Simulation summary

According to DFT-r2SCAN, CoMn8 [I4/mmm] has an average volume per atom of 14.1 Å3/atom.
According to DFT-r2SCAN, a NbTi4Ge3(4 1 1) slab [I4/mcm] has a work function of 3.94 eV.
According to r2SCANh, CsSbTeO6 [Imma] has a net spin moment of 0.00 μB/atom.
At the DFT-HSE06 level, BiAc3O7 [Cmcm] shows a calculated bandgap energy of 2.58 eV.
At the r2SCANh level, Cu3Ag3P2S8 [P1] shows an average volume per atom of 19.2 Å3/atom.
According to r2SCAN, from the optical spectrum, Hf2Sc2N3 [C2/m] has a ħω_p (Drude) of 3.33 eV.
At the r2SCAN+rVV10 level, AlZnSbTe [R3m] shows a phononic thermal conductivity κph parallel to the crystallographic a axis at room temperature from the BTE at the r2SCAN level of 16.85 W/m-K, a κL along b at room temperature (r2SCAN, phonon BTE) of 16.85 W/m-K, a r2SCAN BTE lattice thermal conductivity along c at room temperature of 15.06 W/m-K, a Λ at κ_cum/κL = 0.5 (r2SCAN phonon BTE, 300 K) of 93.9 nm, an isotopically pure average lattice thermal conductivity at room temperature (r2SCAN, BTE) of 16.84 W/m-K and a relative weight of four-phonon processes in the scattering of heat-conducting phonons at room temperature (r2SCAN Boltzmann transport) of 15.7 %.
According to r2SCAN+rVV10, BiZnAs [P1] has a net spin moment of 0.00 μB/atom.
According to DFT-r2SCAN, a ReTaHf(1 2 1) slab [Imma] has a specific surface energy of 2.97 J m⁻².
According to DFT-r2SCAN, Bi2Ca4O9 [P-3c1] has a max. principal κL (300 K, BTE, r2SCAN) of 6.07 W/m-K.
At the DFT-r2SCAN level, germanium-I shows a net spin moment of 0.00 μB/atom.
At the the Boltzmann equation for a metal (r2SCAN, scaled by Ziman's formula, with PBEsol's spin-orbit correction) level, Zn4OsSc5 [R-3m] (spin-orbit: if heavy) shows a ρph(77 K) from Ziman's formula (r2SCAN, with any SOC correction) of 4.70 μΩ cm.
According to DFT-HSE06, Mg3Na2F8 [C2/m] has a calculated minimum vertical gap between the valence and conduction bands of 9.25 eV.
According to DFT-r2SCAN, Ir8YSr3 [R3m] has an average volume per atom of 18.7 Å3/atom.
According to r2SCANh, ilmenite-type zinc metagermanate has a formation enthalpy of -1.78 eV atom⁻¹.
According to DFT-r2SCAN, HfTi3 [P63/mmc] has a hyperbolic window width ΔE of 0.00 eV, a C*ab of 3, a CIE 1976 lightness (L*) of 82, a colour coordinate a* of -2, a colour coordinate b* of 2 and a minimum plasma energy over polarizations of 3.64 eV.